Calculated properties

| compound | space group | method | remark | formation energy referenced to the R3 phases of Li<sub>2</sub>TaNbS<sub>6</sub> and Na<sub>2</sub>TaNbS<sub>6</sub> [meV per atom] |
|---|---|---|---|---|
| NbTaLiNaS<sub>6</sub> | R3, rhombohedral | LAK | doubtful: it includes the strain energy of another functional's geometry | 6.400 |